r2SCAN predicts that Ba3CaO4 (No. 38) has a pressure coefficient of the band gap dE_g/dP of -42.2 meV/GPa, a calculated bandgap volume deformation potential α_V of 2.94 eV, a calculated derivative of the smallest direct gap with respect to ln V of 2.94 eV and a hydrostatic bulk modulus of 69.5 GPa.

r2SCAN predicts that Ca4Cu3Si (No. 25) has an absorption cross section per unit volume of a small sphere in water from 400 to 700 nm of 31 μm²/μm³ and an absorption cross section per unit volume of a small sphere in water from 700 to 1350 nm of 7.9 μm²/μm³.

r2SCAN predicts that PdAuGe2 (No. 164) has an unscreened Drude plasma frequency ħω_p of 6.85 eV, an unscreened plasma energy (minimum over polarisation directions) of 6.31 eV, a position of the lowest plasmon resonance of 11.48 eV, a plasmonic FOM (−Re ε/Im ε) at 633 nm of 0.76, a solar absorptance of an opaque sample of 27 % and a visible transmittance T_vis at a film thickness of 10 nm of 21 %.

r2SCAN+rVV10 predicts that Nb3SI3Br3Cl (No. 156) has a splitting of the top two valence bands of 0.00 eV.